| compound | symmetry | case | method | remark | result | expt. |
|---|---|---|---|---|---|---|
| the reaction Mo(CO)6* → Mo(CO)5* + CO* on Si-terminated tetragonal MoSi2(112) precovered with 2.4 Cl per nm² | - | 1.65 nm² cell | RPBE//rev-vdW-DF2 | this method puts whole depositions too far uphill | reaction energy (each species adsorbed separately) 0.10 eV | - |
| W_5 cluster on monolayer MoS2 | - | unreacted with the surface | rev-vdW-DF2 | the same calculation in r2SCAN+rVV10 missed its lab check; rests on an intact structure that is metastable against reacting with the surface; the flat form isn't level | energy of the heaped or upright form less the flat-lying form -2.41 eV | - |
| amorphous SiO2 with 4.1 OH groups/nm² | - | surface Si atom (bonded to 3 O, and to O of the adsorbate; 3.4 Å below the adsorbate-free surface's top heavy atom) beside adsorbed atomic O, coverage 0.69 per nm² | HSE06 ΔSCF on r2SCAN+rVV10 geometries | its lab check passed, but had no case like this; one small patch, and a learned potential made the glass; the surface is metastable, as it has a lower form; a bond of the surface opens | core-level Si 2p3/2 binding energy (from the vacuum level of the adsorbate-free surface, calibrated to one measured line) 109.05 eV; core-level Si 2p3/2 binding-energy shift (relative to the substrate's own line) 0.14 eV | - |
| a-Si3N4 surface model with 4.3 NH2 sites and 4.3 NH sites per nm² | - | etch step (*N)3Si(NH2) + HF(g) + H2O(g) → (*N)2SiF(NH2) + *NH + H2O(g) (HF breaking the Si-N back bond, with H2O as the proton's relay), at the Si that starts bonded to N at 1.73, N at 1.73, N at 1.79 and N at 1.79 Å, whose 1.79 Å bond breaks, 1.16 nm² cell | HSE06-D3(BJ)//r2SCAN+rVV10 | not checked against measurements; its edge-sharing tetrahedra may be unusually reactive; one patch of a glass that a learned potential made; one site of one small amorphous model; the surface is metastable, as it has a lower form | reaction energy (from the separated reactants to the separated products) -0.48 eV; reaction energy (from the separated reactants to the adsorbed products, before desorption) -1.01 eV | - |
| SnF4(001) | - | reaction Sn* + F* + H(Me2amd)(g) → Sn(Me2amd)* + HF(g) (Me2amd = N,N'-dimethylacetamidinate) at a top Sn atom (originally bonded to 6 F), 1.65 nm² cell | RPBE//r2SCAN+rVV10 | not checked against measurements | reaction energy of the ligand's uptake 0.15 eV | - |
| interstitial O at the coincidence interface of Si-terminated CoSi2(111) with Ta-terminated WC-type TaN(0001) | - | one solute atom per 0.86 nm², matched at 7:12 surface cells, rotated by 10.9°, TaN strained by -2.2% and -2.2% | RPBE | the same calculation in r2SCAN missed its lab check; an idealized interface, with no sites tried inside the TaN; the conductor would break within itself first | Rice-Wang change in the work of separation per solute atom (negative if embrittling) (solute on the CoSi2 fracture surface) -0.20 eV | - |
| SrNi2Ge2 | I4/mmm, #139 | - | r2SCAN | - | lattice constant a 4.147 Å; lattice constant c 10.370 Å | a = 4.178, c = 10.252 Å (ThCr2Si2 type, polycrystal, powder X-ray diffraction) |
| reaction 3/4 NiSi(s) + SiH3Cl(g) → 3/4 NiSi2(s) + 1/4 SiCl4(g) + 3/2 H2(g) | - | - | r2SCAN+rVV10//rev-vdW-DF2 | not checked against measurements | electronic reaction energy -0.25 eV; reaction free energy with each gas at 1 bar (200 °C) -0.59 eV; reaction free energy with each gas at 1 bar (300 °C) -0.65 eV; reaction free energy with each gas at 1 bar (400 °C) -0.71 eV | - |
| C on N's site in free-standing monolayer ZrNCl (β) | - | - | HSE06 | such values missed their lab check | transition level above valence band (+2/+1) 0.73 eV; transition level below conduction band (+2/+1) 2.16 eV; transition level relative to the vacuum level (+2/+1) -6.70 eV; transition level above valence band (+1/-1) 1.47 eV; transition level below conduction band (+1/-1) 1.42 eV; transition level relative to the vacuum level (+1/-1) -5.96 eV | - |
| CH3N(CH)CCH* dissociation into CH3NCCH* and CH* on the Al/Co-terminated CoAl(110) surface | - | - | optB88-vdW//rev-vdW-DF2 | the same calculation in rev-vdW-DF2 missed its lab check | activation barrier from the adsorbed reactant 0.60 eV | - |
| aqueous protolytic equilibrium [Cr(HO2)(H2O)5]²⁺ ⇄ [Cr(HO2)(OH)(H2O)4]⁺ + H⁺ | - | ligand, in any protonation state: peroxide | PBE0-D3(BJ)/SMD//B3LYP-D4 with 12 explicit outer waters | the same calculation in ωB97M-V/SMD missed its lab check; the method's mean absolute error on like measurements is 2.2 log units | pKa at 25 °C 1.0 | - |
| Ru | P63/mmc | cleavage through a sheet of Be on Ru sites in the (0001) plane, 3.95 Be per nm² or 1 per 4 primitive cells of the plane, neutral cell, cut between atomic planes 2.13 Å apart | RPBE on rescaled r2SCAN geometries | not checked against measurements | change in the rigid work of separation per Be atom (from the pure crystal's) -0.73 eV; peak traction (in rigid separation, estimated at r2SCAN's peak opening) 31.9 GPa; relative change in the peak traction (from the pure crystal's, estimated at r2SCAN's peak opening) -8.6 % | - |
| near-interfacial V_O defect containing 2 added H atoms, a-HfO2 on a-InGaZn4O7 | - | 1.8 Å into the amorphous HfO2 from interface 1 | r2SCAN | one site in one model; the defect moves or rebonds away from this site; a lower structure may be missing; the passivant doesn't stay bonded at the defect; not checked against measurements | binding energy (positive if bound) relative to 2 free H atoms (Fermi level at the VBM of amorphous InGaZn4O7) 8.27 eV; binding energy (positive if bound) relative to 2 free H atoms (Fermi level at mid-gap of amorphous InGaZn4O7) 6.95 eV; binding energy (positive if bound) relative to 2 free H atoms (Fermi level at the CBM of amorphous InGaZn4O7) 5.63 eV | - |
| reaction GeBrI2(g) + e⁻ → GeI2⁺(g) + Br(g) + 2e⁻ | - | - | ωB97M-V//ωB97X-D3(BJ) | not checked against measurements | thermochemical threshold energy at 0 K 10.55 eV | - |
| TaN | P-6m2, #187 | vacancy-mediated Si diffusion, on Ta's site, paired with a vacancy of Ta, rich limits set by the pure elements or spontaneous vacancies, ignoring other compounds | r2SCAN | this method missed its lab check; a structure wasn't relaxed in its final electronic state; diffusion in real samples may be far faster | activation energy of diffusion with equilibrium vacancies (Ta-rich) 6.22 eV; activation energy of diffusion with equilibrium vacancies (N-rich) 3.57 eV | - |
| Al3Sc | Pm-3m | randomly placed Sc atoms on Al sites, 2.9 per 100 lattice sites, or 4% of the Al sites, atoms at rest, averaged over directions | r2SCAN + Kubo-Greenwood on PBEsol geometries | not checked against measurements | residual resistivity 37.9 μΩ cm; residual resistivity per defect concentration 13 μΩ cm per % of sites | - |